| Formula | Case | Functional | Remark | Result |
|---|---|---|---|---|
| dissociation step *CH3C(O)CCHC(CCH)CH(C)CH2 → *CH2CH(C)C(CCH)CHC + *CH3CO on the (10-15) facet of Ru | - | r2SCAN+rVV10//rev-vdW-DF2 | not checked against measurements | reaction energy with each species adsorbed separately 0.02 eV |
| non-crystalline Al2O3 with 7.2 surface OH groups per square nanometer | reaction O-H* + MoOF4 → O-MoOF3* + HF at a full inhibitor layer of aniline (bound by aniline + OH* → C6H6N* + H2O; 4.5 per nm²), less one molecule per cell,, supercell area of 1.11 nm² | optB88-vdW//r2SCAN+rVV10 | not checked against measurements; one patch of a glass that a learned potential made; other bonds change too; the slab has a lower form | E(separated products) − E(separated reactants) -0.41 eV |